Simulation summary

At the LAK on r2SCAN geometries level, In-substituted 4H-SiC (P63mc, 2.08% of C atoms replaced, dopant density 1.0×10²¹ cm⁻³) (periodic array of neutral dopants, site beside 4 Si (hexagonal), at the undoped r2SCAN lattice, site symmetry 3m, no spin-orbit coupling) (remark: not checked against measurements; another form is close in energy, and other methods may prefer it) shows a theoretical mean energy of the second-lowest minority-spin In p level in the gap (above the valence band edge) of 1.88 eV, a theoretical bottom of the second-lowest minority-spin In p level in the gap (above the valence band edge) of 1.78 eV, a theoretical top of the second-lowest minority-spin In p level in the gap (above the valence band edge) of 1.95 eV, a filling of the second-lowest minority-spin In p level in the gap of 50 % and a share on In of the second-lowest minority-spin In p level in the gap of 32 %.